## LaPtSn2Si (I4mm)
DFT (r2SCAN) results
density of states within about 0.2 eV of the Fermi energy: 0.263 states/eV per atom
Hill-averaged shear modulus G_H: 33.69 GPa
polycrystalline Young's modulus (Hill): 90.13 GPa
second-order elastic constant C11: 121.0 GPa
second-order elastic constant C12: 77.45 GPa
second-order elastic constant C13: 73.63 GPa